Crystal	Space group	System	Theory	Remark	Result
Mo1 Se4 W1	-	sheet, biaxial strain ε_∥ = -1.2%	PBEsol	-	theoretical energy band gap 1.5 eV
rhombohedral Al2 As1 B2 Sb3	R3m	-	PBEsol	-	DOS near E_F (about ±0.2 eV) 0.085 states/eV per atom
rhombohedral C2 Si1 Ti1	R3m	+2% equibiaxial strain in (0001), other strain components zero	PBEsol	doubtful	average electron effective mass 0.99 m_e
rhombohedral Ga1 In1 Mg1 O4	R3m	uniaxial strain ∥ [0001]: +1%	PET-MAD-S 1.6 (machine-learned potential)	-	atomic volume 12 A^3/atom